Relaxed structures from a DFT study of interstitial H near the interface of HfO2 on Ge(001)

They can include metastable forms and reference structures, such as a clean host or a free molecule. Learned potentials proposed many of the starting structures, and made any amorphous part.

A periodic cell (Ge88H5Hf37O86, charge -1), relaxed in r2SCAN:
216
Lattice="11.3521 0 0 0 11.3521 0 -0.0988 -0.4446 27.7928" pbc="T T T"
Ge 11.073 8.751 0.445
Ge 0.331 2.43 0.47
Ge 8.129 5.498 0.539
Ge 5.844 7.935 0.512
Ge 2.644 0.043 0.613
Ge 5.094 3.206 0.647
Ge 3.278 4.97 0.648
Ge 8.766 11.278 0.684
Ge 9.803 7.001 1.675
Ge 7.063 9.769 1.715
Ge 4.186 1.359 1.942
Ge 1.438 4.063 1.944
Ge 4.176 6.867 1.934
Ge 6.907 4.063 2.04
Ge 1.287 9.872 1.962
Ge 10.069 1.379 2.068
Ge 11.266 5.578 3.155
Ge 8.463 8.39 3.242
Ge 5.643 11.198 3.199
Ge 2.75 8.382 3.263
Ge 2.754 2.65 3.45
Ge 8.47 2.719 3.359
Ge 5.609 5.571 3.456
Ge 11.335 11.227 3.504
Ge 7.048 1.229 4.697
Ge 9.889 4.201 4.709
Ge 1.33 6.943 4.663
Ge 4.21 9.813 4.675
Ge 4.182 4.109 4.802
Ge 7.062 7.026 4.757
Ge 9.84 9.769 4.764
Ge 1.385 1.283 4.894
Ge 5.643 2.672 6.136
Ge 2.744 5.552 6.134
Ge 11.292 8.345 6.129
Ge 5.619 8.425 6.146
Ge 11.282 2.756 6.177
Ge 8.478 5.604 6.156
Ge 2.831 11.196 6.2
Ge 8.432 11.205 6.16
Ge 7.054 4.136 7.527
Ge 4.172 6.985 7.528
Ge 1.36 9.764 7.548
Ge 4.237 1.29 7.601
Ge 9.854 1.297 7.554
Ge 1.366 4.155 7.595
Ge 9.896 6.975 7.616
Ge 7.027 9.822 7.605
Ge 5.598 5.552 8.921
Ge 11.287 11.201 8.939
Ge 5.613 -0.129 9.031
Ge 2.804 2.729 8.995
Ge 8.475 2.752 8.964
Ge 11.306 5.539 9.025
Ge 2.763 8.365 8.981
Ge 8.488 8.435 9.01
Ge 1.354 1.266 10.333
Ge 7.027 6.973 10.315
Ge 7.056 1.34 10.359
Ge 9.928 4.091 10.439
Ge 4.203 4.189 10.428
Ge 1.345 6.981 10.437
Ge 4.154 9.786 10.402
Ge 9.909 9.845 10.478
Ge 8.487 5.609 11.713
Ge 2.682 -0.163 11.79
Ge 8.516 0.041 11.814
Ge 5.654 2.745 11.786
Ge 5.595 8.349 11.752
Ge -0.021 2.583 11.851
Ge 2.728 5.564 11.874
Ge -0.003 8.401 11.921
Ge 7.041 9.881 13.012
Ge 4.13 1.321 13.074
Ge 7.226 4.083 13.132
Ge 1.309 4.098 13.259
Ge 9.861 6.95 13.275
Ge 4.169 6.991 13.265
Ge 1.268 9.923 13.431
Ge 9.979 1.205 13.469
Ge 5.952 5.737 14.31
Ge 5.522 -0.16 14.358
Ge 10.791 5.054 14.478
Ge 8.395 8.533 14.499
Ge 2.836 2.707 14.597
Ge 9.092 3.242 14.553
Ge 3.121 8.797 14.599
O 6.875 7.289 14.679
Ge 10.479 10.426 14.845
O 4.367 10.057 15.187
H 1.512 0.811 15.337
H 6.302 0.546 15.485
O 4.055 3.358 15.6
O 1.854 1.615 15.753
H 11.235 5.331 15.903
O 5.953 5.315 16.044
O 3.078 5.758 16.239
O 2.673 8.496 16.246
O 8.074 8.869 16.245
O 8.688 3.072 16.271
O 10.714 10.749 16.581
O 8.554 6.002 16.682
Hf 6.713 7.218 16.81
O 0.105 7.909 16.979
O 5.033 8.074 17.213
Hf 4.162 4.511 17.329
O 4.363 0.675 17.377
Hf 1.923 6.907 17.397
O 2.142 10.663 17.446
O 5.865 3.072 17.491
Hf 7.56 4.245 17.475
Hf 4.151 9.845 17.458
O 8.213 0.583 17.559
Hf 2.475 1.236 17.944
O 2.458 3.291 17.871
O 0.361 5.65 17.912
O 6.193 10.373 17.897
Hf 6.275 1.158 17.986
Hf 9.923 6.781 18.143
Hf 0.383 9.677 18.055
Hf 8.284 9.922 18.122
O 5.923 5.652 18.376
O 7.683 7.796 18.531
Hf 9.768 1.617 18.628
O 0.52 1.316 18.68
O 9.938 8.745 18.733
O 2.937 5.627 18.79
O 10.541 3.583 18.916
O 1.929 8.289 18.899
O 8.086 2.787 19.006
O 8.411 5.311 18.969
Hf 1.096 4.183 19.12
O 9.827 -0.304 19.277
O 4.027 9.898 19.512
O 5.775 0.948 19.884
O 2.914 1.105 19.93
Hf 6.862 6.516 19.908
O 0.913 10.333 19.939
O 4.314 3.725 19.973
O 10.281 6.336 20.107
O 7.61 10.167 20.066
Hf 9.201 4.124 20.455
O 5.962 8.196 20.541
Hf 2.459 9.136 20.712
Hf 5.678 10.272 20.65
Hf 0.898 0.886 20.794
O 10.094 1.812 20.756
O 1.283 2.912 20.779
Hf 3.462 5.436 20.784
O 1.354 5.41 20.851
Hf 4.478 2.083 20.989
Hf 9.29 10.324 21.139
O 7.934 5.54 21.326
O 3.378 7.364 21.305
O 5.425 5.801 21.465
Hf 10.942 6.689 21.935
O 9.414 8.497 21.933
O 8.129 3.139 22.046
O 10.535 4.435 21.951
O 0.856 8.346 22.02
O 4.153 9.586 22.047
O 1.977 10.894 22.089
O 10.85 -0.197 22.215
O 5.395 0.354 22.309
O 8.271 0.219 22.407
Hf 5.142 7.761 22.391
O 3.212 1.801 22.545
Hf 1.067 3.979 22.525
O 5.383 3.169 22.637
O 3.101 4.467 22.551
Hf 6.811 4.575 22.711
Hf 9.564 1.865 22.768
O 6.741 9.265 22.762
O 0.302 2.08 23.22
Hf 3.594 -0.085 23.365
O 6.743 6.748 23.393
Hf 0.615 9.838 23.378
O 0.835 5.86 23.462
O 9.562 6.453 23.466
Hf 8.343 8.162 23.724
Hf 6.725 -0.228 23.859
Hf 3.822 3.269 24.017
O 4.564 7.497 24.328
O 2.436 9.768 24.275
O 9.49 3.371 24.437
O 10.345 9.032 24.408
O 9.429 0.916 24.642
O 1.776 3.691 24.598
O 7.294 4.638 24.674
O 4.967 10.465 24.692
O 2.994 1.397 24.948
O 6.853 1.562 24.877
O 8.001 9.886 24.935
O 4.741 4.757 24.989
O 0.346 -0.177 25.054
Hf 1.018 1.747 25.127
Hf 9.278 5.361 25.11
Hf 6.016 6.295 25.309
Hf 1.431 5.717 25.414
O 8.089 7.013 25.531
Hf 3.626 8.829 25.602
Hf 9.795 10.556 25.604
Hf 8.417 2.293 25.768
O 2.182 7.485 25.83
O 10.975 5.68 26.105
O 11.037 2.349 26.622
O 5.219 7.82 26.668
O 2.47 4.803 26.902
H 0.293 7.947 26.924
O 8.569 0.511 27.02
H 5.476 2.357 27.036
O 8.576 4.089 26.95
O 3.336 9.958 27.24
O 1.479 0.833 27.599
O 6.648 6.022 27.621
O 9.881 9.701 27.598

A periodic cell (Ge88H5Hf37O86, charge -1), relaxed in r2SCAN:
216
Lattice="11.3521 0 0 0 11.3521 0 -0.0988 -0.4446 27.7928" pbc="T T T"
Ge 11.079 8.855 0.396
Ge 0.419 2.493 0.489
Ge 8.195 5.544 0.515
Ge 5.887 7.977 0.487
Ge 8.746 0.043 0.65
Ge 2.718 0.067 0.594
Ge 5.162 3.267 0.656
Ge 3.348 5.04 0.674
Ge 9.86 7.067 1.645
Ge 7.102 9.829 1.702
Ge 4.25 1.405 1.931
Ge 1.32 9.93 1.938
Ge 10.113 1.439 2.04
Ge 1.514 4.122 1.965
Ge 6.976 4.131 2.045
Ge 4.246 6.928 1.958
Ge 11.325 5.648 3.147
Ge 8.518 8.451 3.224
Ge 5.7 11.251 3.204
Ge 2.795 8.447 3.255
Ge 8.536 2.781 3.356
Ge 2.834 2.707 3.454
Ge 5.676 5.626 3.471
Ge 0.03 11.293 3.486
Ge 7.113 1.289 4.698
Ge 9.951 4.266 4.707
Ge 1.388 7.006 4.667
Ge 4.258 9.873 4.675
Ge 4.249 4.168 4.825
Ge 7.126 7.085 4.756
Ge 9.897 9.83 4.755
Ge 1.446 1.347 4.881
Ge -0.003 8.411 6.131
Ge 5.669 8.473 6.141
Ge 2.888 -0.088 6.199
Ge 8.5 -0.085 6.165
Ge 5.716 2.729 6.153
Ge 0.002 2.824 6.173
Ge 2.798 5.617 6.152
Ge 8.539 5.663 6.159
Ge 7.123 4.196 7.547
Ge 4.304 1.345 7.612
Ge 9.934 1.367 7.555
Ge 1.417 4.222 7.62
Ge 4.229 7.047 7.555
Ge 9.955 7.034 7.617
Ge 1.42 9.836 7.55
Ge 7.088 9.864 7.587
Ge 5.654 5.601 8.945
Ge 0.002 -0.084 8.955
Ge 5.692 -0.097 9.021
Ge 2.875 2.797 9.002
Ge 8.573 2.822 8.977
Ge 2.813 8.454 9
Ge 8.542 8.485 9.008
Ge -0.007 5.614 9.055
Ge 1.422 1.341 10.345
Ge 7.171 1.354 10.317
Ge 7.085 7.035 10.328
Ge 1.385 7.074 10.449
Ge 4.225 9.859 10.431
Ge 4.269 4.228 10.458
Ge 9.963 4.189 10.505
Ge 9.972 9.89 10.48
Ge 5.784 2.723 11.726
Ge 2.802 -0.026 11.815
Ge 8.588 0.052 11.835
Ge 8.485 5.693 11.803
Ge 5.672 8.41 11.77
Ge 0.095 2.704 11.866
Ge 2.794 5.69 11.859
Ge 0.003 8.463 11.971
Ge 4.24 1.451 13.145
Ge 7.075 9.959 13.059
Ge 7.183 4.138 13.161
Ge 1.434 4.205 13.3
Ge 4.343 6.993 13.292
Ge 10.009 1.364 13.402
Ge 9.874 7.027 13.372
Ge 1.472 9.925 13.362
Ge 5.504 -0.154 14.43
Ge 5.293 5.032 14.367
Ge 3.458 3.336 14.512
Ge 10.838 5.091 14.504
Ge 8.117 8.361 14.527
Ge 9.066 3.325 14.572
Ge 3.207 8.719 14.619
O 6.705 7.291 14.664
Ge 0.091 -0.031 14.918
H 1.311 2.053 15.157
O 4.366 10.026 15.225
H 6.314 0.475 15.583
O 1.174 1.274 15.712
H 11.241 5.328 15.948
O 5.811 5.139 16.07
O 3.412 2.8 16.188
O 2.589 8.415 16.216
O 8.658 3.009 16.276
O 8.024 8.824 16.251
O 10.752 10.641 16.346
O 3.011 5.57 16.402
O 8.43 5.904 16.649
Hf 6.558 7.081 16.715
O 0.004 7.867 17.02
O 4.953 8.041 17.189
O 4.291 0.509 17.339
Hf 1.82 6.869 17.429
O 8.063 0.473 17.497
O 5.734 2.977 17.519
Hf 7.448 4.157 17.455
Hf 3.989 9.77 17.546
O 2.036 10.625 17.501
Hf 2.392 1.301 17.659
Hf 3.976 4.358 17.656
O 0.241 5.608 17.915
Hf 6.18 1.059 17.956
Hf 0.22 9.665 18.048
Hf 8.149 9.774 18.135
O 2.173 3.297 18.185
Hf 9.797 6.685 18.161
O 6.077 10.252 18.205
O 5.781 5.557 18.392
Hf 9.7 1.515 18.523
O 7.568 7.676 18.465
O 0.466 1.162 18.581
O 9.834 8.572 18.838
O 8.304 5.23 18.941
O 2.77 5.663 18.932
O 1.851 8.3 18.891
O 9.829 10.858 18.863
O 8.006 2.692 18.971
O 10.436 3.439 18.971
Hf 0.862 4.266 19.319
O 3.916 9.866 19.565
O 2.863 1.106 19.744
O 5.734 0.95 19.86
O 4.224 3.743 19.888
Hf 6.752 6.435 19.878
O 7.722 10.141 20.133
O 0.57 10.179 20.067
O 10.221 6.092 20.165
Hf 9.034 4.008 20.45
O 5.926 8.145 20.497
Hf 0.991 0.84 20.624
O 10.037 1.351 20.606
Hf 5.718 10.219 20.554
O 1.227 2.854 20.85
Hf 2.397 9.084 20.751
Hf 4.404 2.055 20.896
Hf 3.381 5.42 20.881
O 1.221 5.433 21.044
Hf 9.547 10.381 20.957
O 7.814 5.427 21.301
O 3.318 7.344 21.351
O 5.343 5.772 21.481
O 10.43 3.896 21.91
Hf 10.955 6.729 21.927
O 9.524 8.557 21.901
O 8.039 3.004 22.045
O 4.162 9.538 22.033
O 2.001 10.827 21.986
O 0.877 8.302 22.142
O 5.414 0.312 22.215
O 10.88 -0.144 22.371
O 8.343 0.131 22.351
Hf 5.156 7.747 22.394
O 3.201 1.737 22.485
O 5.32 3.144 22.501
Hf 0.991 3.874 22.644
O 3.018 4.388 22.568
Hf 9.658 1.829 22.727
Hf 6.761 4.493 22.742
O 6.739 9.201 22.721
Hf 3.635 -0.137 23.289
O 9.509 6.421 23.342
O 0.331 2.042 23.416
O 6.756 6.682 23.377
Hf 0.584 9.868 23.445
O 0.599 5.703 23.541
Hf 8.369 8.193 23.64
Hf 6.796 -0.195 23.724
Hf 3.853 3.193 23.99
O 4.588 7.475 24.325
O 2.42 9.867 24.306
O 9.54 3.399 24.422
O 10.313 9.052 24.436
O 9.25 0.974 24.603
O 4.99 10.41 24.614
O 6.683 1.618 24.733
O 1.859 3.681 24.688
O 7.369 4.525 24.715
O 4.859 4.712 24.831
O 3.106 1.386 24.927
O 7.954 9.876 24.89
O 0.273 -0.149 25.14
Hf 9.369 5.374 25.057
Hf 1.131 1.71 25.248
Hf 6.068 6.291 25.289
Hf 1.435 5.724 25.447
O 8.12 6.986 25.465
Hf 3.674 8.869 25.548
Hf 8.221 2.451 25.61
Hf 9.696 10.633 25.578
O 2.171 7.522 25.677
O 10.986 5.742 26.174
O 5.232 7.811 26.645
O 11.191 2.478 26.658
O 8.618 4.118 26.942
O 2.58 4.97 26.931
H 0.301 8.073 26.868
O 8.489 0.602 26.98
H 5.543 2.437 27.036
O 3.388 9.947 27.234
O 1.577 0.891 27.585
O 6.7 6.063 27.612
O 9.852 9.79 27.577

A periodic cell (Ge88H5Hf37O86, charge -1), relaxed in r2SCAN:
216
Lattice="11.3521 0 0 0 11.3521 0 -0.0988 -0.4446 27.7928" pbc="T T T"
Ge 11.07 8.758 0.449
Ge 0.332 2.437 0.47
Ge 8.127 5.502 0.541
Ge 5.839 7.937 0.513
Ge 2.644 0.047 0.606
Ge 3.275 4.977 0.648
Ge 5.093 3.216 0.653
Ge 8.761 11.289 0.695
Ge 9.8 7.007 1.678
Ge 7.061 9.773 1.72
Ge 4.186 1.363 1.94
Ge 1.438 4.07 1.948
Ge 4.175 6.873 1.94
Ge 6.908 4.073 2.046
Ge 1.291 9.881 1.96
Ge 10.075 1.388 2.072
Ge 11.268 5.589 3.158
Ge 8.465 8.398 3.248
Ge 5.645 11.208 3.202
Ge 2.755 8.395 3.265
Ge 8.475 2.733 3.358
Ge 2.757 2.656 3.453
Ge 5.613 5.581 3.461
Ge -0.003 11.239 3.505
Ge 7.054 1.245 4.694
Ge 9.89 4.214 4.713
Ge 1.334 6.958 4.663
Ge 4.216 9.823 4.681
Ge 4.186 4.118 4.802
Ge 7.065 7.033 4.767
Ge 9.852 9.784 4.758
Ge 1.397 1.29 4.908
Ge 5.652 2.688 6.14
Ge 2.749 5.565 6.129
Ge 11.301 8.365 6.131
Ge 8.45 11.228 6.148
Ge 11.285 2.771 6.178
Ge 8.484 5.613 6.171
Ge 5.626 8.438 6.154
Ge 2.85 11.206 6.22
Ge 7.05 4.149 7.547
Ge 4.17 6.995 7.53
Ge 4.268 1.306 7.619
Ge 9.852 1.322 7.563
Ge 1.367 4.174 7.588
Ge 9.905 6.999 7.617
Ge 1.368 9.779 7.563
Ge 7.054 9.849 7.585
Ge 11.294 -0.119 8.943
Ge 5.594 5.571 8.935
Ge 5.678 -0.11 9.038
Ge 2.807 2.75 8.979
Ge 8.473 2.766 8.993
Ge -0.03 5.573 9.021
Ge 2.768 8.368 8.993
Ge 8.502 8.474 9.004
Ge 1.392 1.273 10.329
Ge 7.031 7.023 10.299
Ge 7.107 1.339 10.438
Ge 9.927 4.14 10.432
Ge 4.197 4.186 10.427
Ge 4.202 9.801 10.361
Ge 1.347 6.989 10.466
Ge 9.963 9.838 10.487
Ge 8.488 5.69 11.699
Ge 2.715 11.148 11.739
Ge 0.032 2.664 11.809
Ge 5.614 2.73 11.797
Ge 5.588 8.364 11.759
Ge 8.593 -0.011 11.892
Ge 2.733 5.569 11.888
Ge 0.079 8.484 11.967
Ge 7.123 4.194 13.042
Ge 4.05 1.322 13.083
Ge 7.004 9.927 13.053
Ge 1.279 4.145 13.303
Ge 9.884 7.035 13.27
Ge 4.08 7.069 13.278
Ge 9.986 1.426 13.436
Ge 1.192 10.186 13.441
Ge 5.792 5.724 14.32
Ge 5.474 -0.106 14.39
Ge 8.933 3.395 14.455
Ge 10.724 5.108 14.484
Ge 8.19 8.393 14.492
Ge 2.646 2.587 14.649
Ge 3.016 8.928 14.575
O 6.776 7.245 14.709
O 4.386 10.049 15.217
H 6.277 0.613 15.489
Ge 11.21 0.873 15.575
O 1.606 1.462 15.72
O 3.893 3.138 15.696
H 11.17 5.324 15.919
O 5.861 5.28 16.045
O 8.406 3.117 16.105
O 3.058 5.657 16.185
O 2.668 8.467 16.217
O 8.058 8.831 16.217
H 10.573 1.994 16.513
O 10.932 10.794 16.53
O 8.505 5.978 16.687
Hf 6.679 7.169 16.863
O 0.155 7.821 16.927
Hf 4.116 4.416 17.319
O 4.995 8.006 17.284
O 4.387 0.674 17.4
Hf 1.961 6.839 17.355
O 8.255 0.545 17.494
O 5.818 3.05 17.521
Hf 7.517 4.229 17.502
Hf 4.183 9.813 17.468
O 2.222 10.63 17.474
O 6.207 10.36 17.817
Hf 2.511 1.21 17.93
O 2.401 3.255 17.898
O 0.369 5.607 17.909
Hf 6.311 1.146 17.989
Hf 0.489 9.587 17.962
Hf 9.942 6.784 18.1
Hf 8.273 9.906 18.105
O 5.985 5.628 18.392
O 7.703 7.767 18.543
O 9.956 8.8 18.521
Hf 9.791 1.559 18.589
O 0.536 1.254 18.697
O 2.973 5.586 18.759
O 8.053 2.706 18.95
O 10.517 3.532 18.913
O 1.99 8.24 18.857
O 8.474 5.259 18.994
Hf 1.056 4.146 19.134
O 9.757 -0.291 19.355
O 4.059 9.869 19.534
O 5.787 0.899 19.887
O 2.911 1.068 19.918
Hf 6.917 6.489 19.94
O 0.898 10.253 19.89
O 4.315 3.676 19.957
O 7.579 10.111 20.043
O 10.327 6.558 20.055
Hf 9.158 3.992 20.465
O 5.98 8.151 20.57
Hf 0.88 0.831 20.747
Hf 2.454 9.094 20.691
Hf 5.677 10.236 20.701
O 10.066 1.837 20.774
O 1.26 2.86 20.793
O 1.366 5.377 20.823
Hf 3.47 5.394 20.756
Hf 4.476 2.038 20.98
Hf 9.219 10.327 21.178
O 7.96 5.476 21.346
O 3.377 7.32 21.287
O 5.434 5.756 21.46
O 10.531 4.468 21.865
Hf 10.909 6.693 21.914
O 0.857 8.325 22.032
O 9.39 8.493 21.95
O 8.1 3.083 22.071
O 4.13 9.539 22.067
O 1.96 10.86 22.062
O 10.826 -0.197 22.204
O 5.376 0.322 22.324
O 8.226 0.212 22.428
Hf 5.12 7.716 22.392
O 3.206 1.768 22.537
Hf 1.055 3.966 22.514
O 3.088 4.43 22.527
O 5.376 3.137 22.625
Hf 6.796 4.546 22.728
Hf 9.561 1.832 22.788
O 6.726 9.256 22.769
O 0.271 2.095 23.258
Hf 3.567 -0.112 23.359
O 6.732 6.722 23.398
Hf 0.594 9.826 23.366
O 0.814 5.832 23.452
O 9.544 6.442 23.469
Hf 8.325 8.147 23.739
Hf 6.694 -0.245 23.897
Hf 3.813 3.24 24.003
O 4.552 7.478 24.335
O 2.402 9.763 24.284
O 9.469 3.36 24.433
O 10.325 9.03 24.41
O 1.783 3.68 24.594
O 9.378 0.9 24.655
O 7.284 4.61 24.694
O 4.938 10.442 24.701
O 2.992 1.379 24.941
O 6.804 1.553 24.9
O 0.317 -0.172 25.045
O 4.738 4.738 24.958
O 7.976 9.869 24.957
Hf 1.017 1.743 25.142
Hf 9.272 5.349 25.111
Hf 6.002 6.276 25.316
Hf 1.421 5.702 25.402
O 8.075 6.995 25.537
Hf 3.607 8.816 25.6
Hf 9.779 10.55 25.612
Hf 8.375 2.299 25.767
O 2.162 7.473 25.82
O 10.969 5.666 26.104
O 11.039 2.359 26.625
O 5.202 7.808 26.67
O 2.475 4.806 26.898
H 0.285 7.951 26.925
O 8.553 0.52 27.031
H 5.477 2.37 27.042
O 8.572 4.083 26.958
O 3.326 9.948 27.238
O 1.48 0.84 27.591
O 6.639 6.019 27.624
O 9.876 9.709 27.607

A periodic cell (Ge88H5Hf37O86, charge +1), relaxed in r2SCAN:
216
Lattice="11.3521 0 0 0 11.3521 0 -0.0988 -0.4446 27.7928" pbc="T T T"
Ge 11.047 8.829 0.409
Ge 0.418 2.457 0.455
Ge 8.172 5.508 0.526
Ge 5.877 7.951 0.506
Ge 2.693 0.042 0.599
Ge 8.723 0.031 0.645
Ge 5.151 3.233 0.687
Ge 3.357 5.002 0.651
Ge 9.817 7.046 1.652
Ge 7.079 9.814 1.706
Ge 4.209 1.382 1.944
Ge 1.487 4.111 1.925
Ge 4.21 6.906 1.948
Ge 1.293 9.91 1.939
Ge 10.094 1.435 2.022
Ge 6.951 4.115 2.067
Ge 11.29 5.623 3.129
Ge 8.481 8.434 3.232
Ge 5.662 11.228 3.204
Ge 2.762 8.425 3.251
Ge 2.784 2.698 3.446
Ge 8.512 2.761 3.358
Ge 5.64 5.619 3.474
Ge -0.005 11.282 3.475
Ge 1.342 6.989 4.65
Ge 7.072 1.274 4.689
Ge 9.915 4.256 4.705
Ge 9.861 9.822 4.745
Ge 4.216 9.857 4.677
Ge 4.206 4.154 4.807
Ge 7.081 7.081 4.769
Ge 1.396 1.338 4.886
Ge 5.667 2.716 6.135
Ge 2.751 5.601 6.123
Ge 11.308 8.401 6.116
Ge 11.296 2.815 6.181
Ge 8.495 5.65 6.161
Ge 5.625 8.474 6.155
Ge 2.843 11.249 6.2
Ge 8.454 11.252 6.15
Ge 7.063 4.179 7.537
Ge 4.162 7.032 7.527
Ge 4.262 1.339 7.605
Ge 9.854 1.358 7.553
Ge 1.379 4.22 7.601
Ge 9.909 7.039 7.606
Ge 1.367 9.82 7.551
Ge 7.045 9.879 7.598
Ge 11.293 -0.079 8.932
Ge 5.582 5.593 8.912
Ge 5.656 -0.069 9.04
Ge 2.823 2.788 8.985
Ge 8.467 2.788 8.991
Ge 11.31 5.617 9.024
Ge 2.761 8.419 8.993
Ge 8.495 8.49 9.007
Ge 1.36 1.345 10.321
Ge 6.996 7.036 10.283
Ge 7.069 1.382 10.439
Ge 4.212 4.222 10.442
Ge 9.916 4.172 10.422
Ge 4.181 9.849 10.384
Ge 1.331 7.053 10.466
Ge 9.912 9.925 10.468
Ge 2.743 -0.057 11.743
Ge 8.415 5.654 11.677
Ge -0.002 2.698 11.823
Ge 5.606 8.409 11.751
Ge 8.54 0.052 11.896
Ge 5.638 2.783 11.854
Ge 2.721 5.601 11.861
Ge -0.036 8.511 11.932
Ge 7.012 9.937 13.094
Ge 4.102 1.371 13.18
Ge 7.223 4.132 13.18
Ge 4.17 7.01 13.217
Ge 9.781 7.035 13.178
Ge 1.313 4.168 13.293
Ge 1.422 9.973 13.343
Ge 9.999 1.384 13.442
Ge 10.745 5.183 14.366
Ge 5.83 5.678 14.357
Ge 5.463 -0.154 14.464
Ge 8.151 8.35 14.524
Ge 9.092 3.343 14.638
Ge 3.171 8.795 14.574
Ge 2.567 2.549 14.705
O 6.698 7.263 14.772
Ge 0.199 0.111 14.944
O 4.371 10.004 15.284
H 6.262 0.567 15.564
O 1.39 1.391 15.561
H 11.153 5.865 15.645
O 5.783 5.239 16.076
O 2.54 8.439 16.143
O 3.471 2.811 16.175
O 8.113 8.747 16.262
O 8.75 3.057 16.359
O 3.019 5.598 16.355
O 10.832 10.802 16.395
O 8.401 5.92 16.703
H 0.345 4.773 16.93
Hf 6.534 7.122 16.918
O 0.074 7.88 17.228
O 4.847 7.975 17.32
O 4.284 0.573 17.438
Hf 1.974 6.951 17.408
O 8.123 0.555 17.476
O 5.786 3.023 17.49
Hf 7.506 4.204 17.542
O 2.074 10.691 17.454
Hf 3.962 4.352 17.568
O 0.339 5.467 17.597
Hf 3.993 9.782 17.635
Hf 2.399 1.356 17.738
O 6.142 10.28 17.866
Hf 6.188 1.087 17.959
Hf 0.31 9.785 18.069
Hf 8.173 9.907 18.053
O 2.118 3.373 18.158
Hf 9.77 6.846 18.164
O 5.915 5.596 18.442
Hf 9.731 1.598 18.499
O 7.663 7.69 18.539
O 0.472 1.172 18.614
O 2.184 8.447 18.792
O 10.471 3.528 18.911
O 2.793 5.695 18.905
O 9.823 8.746 18.875
O 8.008 2.715 18.996
O 9.844 11.001 19.005
O 8.451 5.264 19.055
Hf 0.848 4.389 19.402
O 4.088 9.965 19.663
O 2.842 1.133 19.79
O 4.258 3.718 19.827
O 5.778 0.898 19.881
O 10.694 6.305 19.87
Hf 6.863 6.431 19.997
O 7.674 10.133 20.024
O 0.755 10.2 20.009
Hf 9.089 3.887 20.505
O 5.997 8.131 20.567
Hf 0.953 0.88 20.677
O 10.027 1.72 20.66
O 1.23 2.921 20.803
Hf 3.479 5.404 20.842
Hf 2.498 9.111 20.757
Hf 5.797 10.229 20.774
Hf 4.435 2.045 20.875
Hf 9.477 10.145 20.913
O 1.4 5.484 21.082
O 3.401 7.341 21.307
O 7.921 5.371 21.384
O 5.424 5.742 21.501
O 10.568 4.42 21.765
O 9.439 8.345 21.81
Hf 10.996 6.64 21.898
O 2.003 10.856 22.036
O 0.88 8.311 22.094
O 4.155 9.512 22.127
O 10.843 -0.211 22.173
O 8.138 2.973 22.151
O 8.326 -0.02 22.273
O 5.449 0.299 22.314
O 5.385 3.102 22.448
Hf 5.164 7.717 22.441
O 3.249 1.723 22.479
O 3.099 4.34 22.525
Hf 1.061 3.927 22.616
Hf 9.594 1.627 22.723
O 6.732 9.208 22.736
Hf 6.777 4.47 22.799
O 0.291 2.045 23.26
Hf 3.642 -0.139 23.36
O 9.604 6.396 23.43
O 6.79 6.663 23.41
Hf 0.609 9.865 23.392
O 0.745 5.755 23.544
Hf 8.389 8.106 23.678
Hf 6.821 -0.218 23.851
Hf 3.909 3.143 23.959
O 10.293 9.061 24.342
O 2.398 9.845 24.347
O 4.599 7.442 24.359
O 8.967 0.816 24.541
O 9.58 3.274 24.461
O 1.876 3.643 24.617
O 7.423 4.458 24.75
O 4.961 4.695 24.687
O 5.012 10.4 24.672
O 6.543 1.652 24.767
O 3.07 1.347 24.911
O 0.165 -0.092 25.011
O 7.923 9.747 24.955
Hf 9.416 5.293 25.097
Hf 1.093 1.732 25.164
Hf 6.093 6.271 25.331
Hf 1.493 5.706 25.457
O 8.153 6.911 25.493
Hf 8.145 2.447 25.605
Hf 3.675 8.843 25.594
Hf 9.661 10.571 25.577
O 2.194 7.499 25.772
O 11.046 5.657 26.184
O 11.222 2.463 26.617
O 5.252 7.797 26.653
O 2.724 4.86 26.833
H 0.247 8.028 26.874
O 8.473 0.579 26.962
O 8.619 4.062 26.969
H 5.531 2.412 27.062
O 3.403 9.922 27.264
O 1.535 0.819 27.551
O 6.673 6.02 27.605
O 9.832 9.771 27.567
